Computed values

r2SCAN predicts that AgBSe2 (space group Pna21) has a magnetic moment of 0.0 μB per atom. HSE06 gives Cs4ZnSnBi2Te2 (space group P-4m2) a magnetic moment of 0.0 μB per atom. r2SCAN predicts that WSb2O6 (space group #7) has a magnetic moment of 0.0 μB per atom. r2SCAN gives TaW5 (space group #65) a magnetic moment of 0.0 μB per atom. r2SCAN gives SrPtAl4Si2 (space group P4/mmm) a magnetic moment of 0.0 μB per atom. r²SCAN+rVV10 gives MgCd5As4 (space group Pbca) a magnetic moment of 0.0 μB per atom. r2SCAN predicts that ScCoB4 (space group Pbam) has a magnetic moment of 0.0 μB per atom. r2SCAN gives NaMgCl3 (space group #62) a magnetic moment of 0.0 μB per atom. r2SCAN gives YCrMoO6 (space group #1) (remark: the magnetic order is undecided) a magnetic moment of 0.3 μB per atom. r²SCANh predicts that In2Al3As5 (space group #119) has a magnetic moment of 0.0 μB per atom. r2SCAN predicts that ReMn2B (space group #63) has a magnetic moment of 0.0 μB per atom. r2SCAN predicts that LiInSb4 (space group Pnma) has a magnetic moment of 0.0 μB per atom. r2SCAN predicts that NaCa3Nb4O12 (space group #6) has a magnetic moment of 0.0 μB per atom. r²SCAN+U predicts that Li3MnAl3O8 (space group R-3m) has a magnetic moment of 0.0 μB per atom. As measured, Hf6Co23 (Fm-3m) has a saturation moment per atom of 0.523 μB (Th6Mn23 type). r2SCAN predicts that Hf6Co23 (space group Fm-3m) (remark: the magnetic order is undecided) has a magnetic moment of 1.1 μB per atom. r²SCAN+U predicts that Pt2TiO6 (space group #31) has a magnetic moment of 0.0 μB per atom. r2SCAN gives Ho4NiGa12 (space group #229) (remark: 4f moments left out) a magnetic moment of 0.0 μB per atom. r2SCAN predicts that InTe (space group Pnnm) has a magnetic moment of 0.0 μB per atom. r2SCAN predicts that InAlF4 (space group #62) has a magnetic moment of 0.0 μB per atom. HSE06 predicts that HgGa2SiP4 (space group #121) has a magnetic moment of 0.0 μB per atom. r2SCAN predicts that BaS9 (space group C2) has a magnetic moment of 0.0 μB per atom. r²SCAN+rVV10 gives Ga9As8N (space group #1) a magnetic moment of 0.0 μB per atom. r²SCAN+U gives Be2Mn3O8 (space group #166) a magnetic moment of 0.0 μB per atom. LDA predicts that ScHf3N4 (space group #129) has a magnetic moment of 0.0 μB per atom.